Calculated properties

Ca3SrTa2O9 in P63/m by MACE-MPA-0 (machine-learned potential) → Hill-averaged shear modulus G<sub>H</sub> 42.18 GPa, E<sub>Hill</sub> 109.9 GPa, C<sub>11</sub> 170.0 GPa, C<sub>12</sub> 80.64 GPa, C<sub>13</sub> 52.33 GPa, C<sub>33</sub> 136.1 GPa